[TASK] an Al vacancy near the interface of SiO2 on the polar faces of Al0.25Ga0.75N, 3.9 Å into the Al0.25Ga0.75N from interface 2, the N face, (000-1), of Al0.25Ga0.75N against SiO2, at a site bonded to 4 N (remark: one site in one model; shallow levels aren't counted; the defect moves or rebonds away from this site): thermodynamically stable charge state for EF at the Al0.25Ga0.75N valence band maximum = 3 e, most stable defect charge when the Fermi energy is at the bottom of the Al0.25Ga0.75N conduction band = -3 e
[HSE06] an N vacancy with added O near the interface of Si3N4 on the polar faces of Al0.25Ga0.75N, 1.4 Å into the amorphous Si3N4 from interface 2, the N face, (000-1), of Al0.25Ga0.75N against Si3N4 (remark: one site in one model; shallow levels aren't counted): thermodynamically stable charge state for EF at the Al0.25Ga0.75N valence band maximum = 1 e, most stable defect charge when the Fermi energy is at the bottom of the Al0.25Ga0.75N conduction band = -1 e
[r2SCAN] V_N–2H complex near the Al2O3/Al0.25Ga0.75N(0001) interface, interface 1 (Al2O3 on Ga-polar Al0.25Ga0.75N(0001)), 1.5 Å into the Al0.25Ga0.75N (remark: one site in one model; shallow levels aren't counted; the passivant doesn't stay bonded at the defect; the defect moves or rebonds away from this site; its depth differs with its charge): thermodynamically stable charge state for EF at the Al0.25Ga0.75N valence band maximum = 5 e, most stable defect charge when the Fermi energy is at the bottom of the Al0.25Ga0.75N conduction band = -1 e